First-principles data

At the r2SCAN+SOC level, the La-Pd-Pt compound LaPd2Pt3 (#65) (remark: doubtful: it includes the strain energy of another functional's geometry) shows an enthalpy of mixing ΔH_mix from the P6/mmm end members LaPd5 and LaPt5 of 12.21 meV per atom.